| compound | space group | system | method | electron affinity [eV] |
|---|---|---|---|---|
| Si4C3Ge (010) surface | No. 26 | 11.3 Å thick layer | HSE | 4.45 |
| ZnAs2 (001) surface | No. 96 | 14.5 Å thick layer | HSE | 3.28 |
| CsZnI3 (001) surface | No. 12 | 12.3 Å thick layer | r²SCAN | 2.02 |
| ordered Hg0.25Zn0.75S (11-20) surface | No. 156 | 3.9 Å thick layer | HISS | 3.20 |
| Cs2CrF6 | - | (110) surface slab, thickness of about 13 Å, with substitution of the outermost F by H | HSE12 | 5.83 |
| cotunnite (PbCl2) | No. 62 | (110) face, 5.4 Å thick layer | HSE | 2.76 |
| InGaAl3P5 | Imm2 | (010) surface, 7.8 Å film | GGA-PBEsol | 4.34 |
| MgSeO4 (100) surface | No. 82 | 10.8 Å thick layer | N12-SX | 4.31 |
| ordered In0.5Ga0.5Bi (110) surface | No. 122 | 4.6 Å thick layer | DFT-LDA | 3.76 |
| CdAs2 (001) surface | No. 92 | 5.1 Å thick layer | HSE | 3.15 |
| HgZn4S2Te3 (010) surface | No. 8 | 8.3 Å thick layer | r²SCAN | 3.60 |
| FrLuSe2 | - | (11-20) surface slab, thickness t ≈ 8 Å (ordered-cell indices), Cs substitution at the outermost Fr sites | GGA-PBEsol | 2.20 |